Computed values

[ωB97M-V//ωB97X-D3(BJ)] gaseous MoCp2Me2, name: bis(cyclopentadienyl)dimethylmolybdenum: molybdenum 4d content of the orbital containing the added electron in the relaxed negative ion = 59 %, carbon 2p content of the orbital containing the added electron in the relaxed negative ion = 32 %